Computed values

Task: estimate the r2SCAN+rVV10 on rescaled r2SCAN geometries result for the bound He–vacancy pair, with the vacancy on the C site, in Ti2AlC (No. 194) (remark: not checked against measurements).
Answer: base-10 logarithm of the number of vacancies per host atom needed to bind half of the helium atoms at 100 °C -2.8, base-10 logarithm of the number of vacancies per host atom needed to bind half of the helium atoms at 400 °C -1.7 and base-10 logarithm of the number of vacancies per host atom needed to bind half of the helium atoms at 800 °C -1.2

Q: What does RPBE on rescaled r2SCAN geometries give for the bound He–vacancy pair, with the vacancy on the Os site, in OsAl (No. 221) (remark: not checked against measurements)?
A: The base-10 logarithm of the number of vacancies per host atom needed to bind half of the helium atoms at 100 °C is -45.6, the base-10 logarithm of the number of vacancies per host atom needed to bind half of the helium atoms at 400 °C is -25.2 and the base-10 logarithm of the number of vacancies per host atom needed to bind half of the helium atoms at 800 °C is -15.8.